Simulation summary

Task: estimate the LDA (VWN) result for AgCuAl (P3m1).
Answer: density of electronic states g(E) within roughly 0.2 eV on either side of the Fermi level 0.308 states/eV per atom and mean Fermi speed 9.331 10⁵ m/s

Q: What does WC give for NbMoCN (R3m) (-3% biaxial strain in the (0001) plane, other dimensions held)?
A: The calculated energy gap is 0.00 eV.

When unstrained CeO2 (Fm-3m) is measured, the band gap is 3.15 eV.
Task: estimate the hybrid DFT (HSE06) result for ceria (cerium dioxide) (Fm-3m, no. 225) (biaxially strained by +1% in the (001) plane).
Answer: calculated energy gap 3.49 eV

In experiments on PbTiO3 (Pm-3m), a = 3.97 Å (cubic). In experiments on PbTiO3 (macedonite, tetragonal, P4mm), the density is 7.82 g/cm³ (natural mineral).
Q: What does DFT-PBEsol give for cubic PTO?
A: The a-axis length is 3.918 Å, the D_calc is 8.367 g/cm3, the average nearest-neighbor distance is 2.121 Å, the distance from oxygen to the closest atom in its first coordination shell is 1.959 Å and the maximum distance from O to its first-shell neighbors is 1.959 Å.